Calculated properties

## F-covered AlN(0001) (3 F per 4 topmost Al), surface Al atom (bonded to 3 N, and to Br of the adsorbate; 1.7 Å below the adsorbate-free surface's top heavy atom) beside reacted HBr (split into Br (on Al) and H (on F)), surface coverage 1.00 nm⁻²
r2SCAN on r2SCAN+rVV10 geometries results
remark: the slab has an unscreened polarization field; other products may be lower
Al Bader charge (ground state): 2.38 e
Bader charge on Al in the core-hole state, including the charge of the hole: 2.53 e